compound & system & method & remark & result \\
\hline
Si(110), with one H on each top Si atom & reaction Si-H* + MoCl5 → Si-Cl* + MoHCl4, 1.25 nm² cell & r2SCAN+rVV10 & not checked against measurements & energy of the adsorbed products relative to the separated reactants -0.65 eV; ΔE, separated reactants → separated products -0.16 eV; desorption energy of the gaseous by-product 0.49 eV \\
bare (001) face of TiSi2 in the C54 structure (Strukturbericht notation) & reaction Hf(MeCp)2Me(OMe) → C14H19HfO* + H* (by C-H scission; Hf(MeCp)2Me(OMe) = methoxo(methyl)bis(methylcyclopentadienyl)hafnium), 1.57 nm² supercell & rev-vdW-DF2//r2SCAN+rVV10 & r2SCAN+rVV10 missed its lab check on barriers; a lower, reacted state exists; the saddle may be that of another motion; the slab has a lower form & activation energy from the adsorbed state 0.23 eV \\
bare copper(111) & reaction Hf(NMe2)4 → C8H23HfN4* + H* (by C-H scission; Hf(NMe2)4 = tetrakis(dimethylamido)hafnium) at a full inhibitor layer of butanoic acid (bound by nPrCOOH → C4H7O2* + ½ H2; 6.1 per nm²), less one molecule per cell,, 1.48 nm² supercell, gas pressure 10 Pa & transition-state theory on optB88-vdW//r2SCAN+rVV10 & not checked against measurements; an unconfirmed saddle; the inhibitors move aside, over an unknown barrier; with estimated vibrations & Arrhenius activation energy referenced to the adsorbed state at 250 °C 2.35 eV; log10 of the surface reaction rate constant relative to the adsorbed state, k in s⁻¹, T = 250 °C -12.8; log10 of the reaction probability per surface collision at 250 °C -25.2 \\
bare molybdenum(110) & reaction Mo(CO)6 → Mo(CO)5* + CO* at a full inhibitor layer of octylphosphonic acid (bound by OctPO3H2 → PC8H18O3* + ½ H2; 5.9 per nm²), 1.54 nm² supercell, gas pressure 10 Pa & transition-state theory on optB88-vdW//r2SCAN+rVV10 & not checked against measurements; from a constrained structure, not a true saddle; the inhibitors move aside, over an unknown barrier; with estimated vibrations & log10 of the surface reaction rate constant relative to the adsorbed state, k in s⁻¹, T = 250 °C -126.4 \\
bare cobalt(0001) & reaction HfCp2Me2 → C12H15Hf* + H* (by C-H scission; HfCp2Me2 = bis(cyclopentadienyl)dimethylhafnium), 0.84 nm² supercell & RPBE//r2SCAN+rVV10 & r2SCAN+rVV10 missed its lab check on barriers; crowded by its periodic images & activation energy from the adsorbed state 1.72 eV; transition-state energy relative to the separated reactants 2.24 eV \\
amorphous HfO2 with 6.7 OH/nm² & reaction Hf(NMe2)4 → HfC8H24N4(H)* (in which the surface's O-H bond parts, with what it took from the surface in brackets; Hf(NMe2)4 = tetrakis(dimethylamido)hafnium) at a full inhibitor layer of (3-aminopropyl)triethoxysilane (bound by APTES + H* → SiC7H18NO2* + C2H6O; 1.7 per nm²), 1.19 nm² supercell & r2SCAN+rVV10 & one patch of a glass that a learned potential made & interatomic distance between the reacting nitrogen and hydrogen atoms at the transition state 1.36 Å; interatomic distance between the reacting oxygen and hydrogen atoms at the transition state 1.18 Å \\
bare platinum(111) & reaction Hf(NMe2)4 → C8H23HfN4* + H* (by C-H scission; Hf(NMe2)4 = tetrakis(dimethylamido)hafnium) at a full inhibitor layer of acetic acid (bound by AcOH → C2H3O2* + ½ H2; 7.2 per nm²), less one molecule per cell,, 1.67 nm² supercell & r2SCAN+rVV10 & not checked against measurements; a product has no bond to the surface, and might desorb & energy of the adsorbed products relative to the separated reactants 0.01 eV \\
bare tungsten(110) & reaction HfCp(NMe2)3 → C11H22HfN3* + H* (by C-H scission; HfCp(NMe2)3 = (cyclopentadienyl)tris(dimethylamido)hafnium) at a full inhibitor layer of 1-octanethiol (bound by OctSH → C8H17S* + ½ H2; 6.1 per nm²), less one molecule per cell,, 1.48 nm² supercell, gas pressure 10 Pa & transition-state theory on rev-vdW-DF2//r2SCAN+rVV10 & not checked against measurements; from a constrained structure, not a true saddle; with estimated vibrations & Arrhenius activation energy referenced to the adsorbed state at 250 °C 5.12 eV; log10 of the surface reaction rate constant relative to the adsorbed state, k in s⁻¹, T = 250 °C -41.1; log10 of the reaction probability per surface collision at 250 °C -56.2 \\
hydroxyl-covered wurtzite ZnO(0001) (bridging OH coverage 5.6 nm⁻²) & reaction Ru(EtCp)2 → Ru(EtCp)* + EtCp* (Ru(EtCp)2 = bis(ethylcyclopentadienyl)ruthenium), 1.08 nm² supercell, gas pressure 10 Pa & transition-state theory on rev-vdW-DF2//r2SCAN+rVV10 & this method missed its lab check on sticking probabilities; crowded by its periodic images; the polar slab has an unscreened field; the saddle covers only part of the step & Arrhenius activation energy referenced to the adsorbed state at 250 °C 1.58 eV; log10 of the surface reaction rate constant relative to the adsorbed state, k in s⁻¹, T = 250 °C -2.2; log10 of the backward rate constant (s⁻¹) at 250 °C 1.2; log10 of the forward rate per site in s⁻¹ at 250 °C, ignoring the reverse reaction -8.5 \\
amorphous SiO2 with 4.1 OH/nm² & bis(1-dimethylamino-2-propoxo)nickel adsorbed on a full inhibitor layer of (dimethylamino)trimethylsilane (bound by SiMe3(NMe2) + H* → SiC3H9* + C2H7N; 2.8 per nm²), less one molecule per cell,, 1.45 nm² supercell & transition-state theory on HSE06-D3(BJ)//r2SCAN+rVV10 & not checked against measurements; one patch of a glass that a learned potential made; the slab has a lower form; with estimated vibrations & Arrhenius activation energy for molecular desorption (250 °C) 0.86 eV; log10(k_des/s⁻¹) for molecular desorption at 150 °C 8.8; log10(k_des/s⁻¹) for molecular desorption at 250 °C 10.8; log10(k_des/s⁻¹) for molecular desorption at 350 °C 12.1 \\
TiN(111) terminated by a full O overlayer where the next N plane would sit, with one H per three O & reaction O-H* + MoO2(acac)2 → O-MoO2(acac)* + Hacac (MoO2(acac)2 = bis(acetylacetonato)dioxomolybdenum), 1.62 nm² supercell, gas pressure 10 Pa & transition-state theory on optB88-vdW//r2SCAN+rVV10 & r2SCAN+rVV10 missed its lab check on sticking probabilities; a structure isn't fully relaxed; other bonds change too; the path was followed in a higher electronic state & log10 of the backward rate constant (s⁻¹) at 250 °C 1.6; log10 of the reaction probability per surface collision at 250 °C -5.9 \\
amorphous Al2O3 with 7.2 OH per nm² & reaction C10H23Si* + H2 → C10H24Si + H* at a full inhibitor layer of (dimethylamino)dimethyl(octyl)silane (bound by SiMe2(nOct)(NMe2) + H* → SiC10H23* + C2H7N; 2.7 per nm²), 1.11 nm² cell, gas at 10 Pa & transition-state theory on ωB97M-V//r2SCAN+rVV10 & r2SCAN+rVV10 missed its lab check on layers' densities and losses; a lower path may exist; crowded by its periodic images; includes a surface proton's move; one patch of a glass that a learned potential made; other bonds change too; the slab has a lower form; with estimated vibrations & log10 of the surface reaction rate constant relative to the adsorbed state, k in s⁻¹, T = 250 °C -12.9 \\
bare cubic TaN(100), distorted & MoCl5 adsorbed on a full inhibitor layer of (dimethylamino)trimethylsilane (bound by SiMe3(NMe2) → SiC5H14N* + ½ H2; 1.9 per nm²), less one molecule per cell,, 1.54 nm² cell, gas at 10 Pa & transition-state theory on optB88-vdW//r2SCAN+rVV10 & not checked against measurements; its electronic state is in doubt; the ideal slab's distortion is peculiar to this cell; with estimated vibrations & log10 of the equilibrium fractional coverage by the intact molecule at 400 °C, ignoring reactions 0.0 \\
bare rhodium(111) & reaction HfCl4 → HfCl4* (between the inhibitors) at a full inhibitor layer of (dimethylamino)trimethylsilane (bound by SiMe3(NMe2) → SiC5H14N* + ½ H2; 2.0 per nm²), 0.99 nm² supercell, gas pressure 10 Pa & transition-state theory on r2SCAN+rVV10 & not checked against measurements; from a constrained structure, not a true saddle; r2SCAN+rVV10's magnetism here may be an artefact; the inhibitors move aside, over an unknown barrier; the top may be a constrained point on the way into the layer; with estimated vibrations & Arrhenius activation energy referenced to the adsorbed state at 250 °C 0.52 eV; log10 of the prefactor of the reaction from the adsorbed state in s⁻¹ at 250 °C 12.5; log10 of the surface reaction rate constant relative to the adsorbed state, k in s⁻¹, T = 250 °C 7.5; log10 of the backward rate constant (s⁻¹) at 250 °C -3.3; log10 of the reaction probability per surface collision at 250 °C -3.2 \\
bare ruthenium(0001) & reaction [C4H9S]* + AlH3(NMe3) → H* + [C4H9S]AlH2(NMe3) (AlH3(NMe3) = trihydrido(trimethylamine)aluminium) at a full inhibitor layer of butanethiol (bound by BuSH → C4H9S* + ½ H2; 5.7 per nm²), 1.57 nm² supercell, gas pressure 10 Pa & transition-state theory on r2SCAN+rVV10 & not checked against measurements; from a constrained structure, not a true saddle; other bonds change too; the top may be a constrained point on the way into the layer; with estimated vibrations & log10 of the prefactor of the reaction from the adsorbed state in s⁻¹ at 250 °C 12.1; log10 of the surface reaction rate constant relative to the adsorbed state, k in s⁻¹, T = 250 °C -10.0 \\
uncovered WC(0001) terminated by W & tricarbonyl(trimethylenemethane)ruthenium adsorbed, 0.88 nm² supercell & r2SCAN+rVV10 & the adsorbed molecule has a nearly broken bond & Δμz of the cell on adsorption, with z along the outward normal and positive meaning positive end outward 0.30 e Å; Δφ on adsorption -0.63 eV; zero-point energy correction to the adsorption energy -0.20 eV; harmonic ΔS of adsorption at 250 °C and 1 bar -239 J/(mol K) \\
hydroxylated rutile SnO2(110), with 4.7 terminal OH and 4.7 bridging OH per nm² & tetrakis(dimethylamido)hafnium adsorbed, 1.29 nm² cell & optB88-vdW//r2SCAN+rVV10 & not checked against measurements; a lower, reacted state exists; an electron probably moves on adsorption; sensitive to the slab's thickness & E_ads of the molecule (negative = bound) -1.66 eV \\
amorphous MoO3 with 4.1 OH per nm² (a model of molybdenum's native oxide) & reaction O-[C5H5N]* + MoO2Cl2 → O-MoOCl2(O[C5H5N])* at a full inhibitor layer of pyridine (bound by pyridine → C5H4N* + H*; 2.0 per nm²), less one molecule per cell,, 1.46 nm² cell, gas at 10 Pa & transition-state theory on r2SCAN+rVV10 & not checked against measurements; a lower path may exist; a structure isn't fully relaxed; from a constrained structure, not a true saddle; its electronic state is in doubt; one patch of a glass that a learned potential made; with estimated vibrations & log10 of the prefactor of the reaction from the adsorbed state in s⁻¹ at 400 °C 12.7; log10 of the surface reaction rate constant relative to the adsorbed state, k in s⁻¹, T = 400 °C -4.2 \\
H/Si0.5Ge0.5(100)-(2×1) (two H per dimer, one on each atom) & SiH3Cl adsorbed, 1.22 nm² supercell & ωB97M-V//r2SCAN+rVV10 & not checked against measurements; one random arrangement of the alloy & E_ads of the molecule (negative = bound) -0.35 eV \\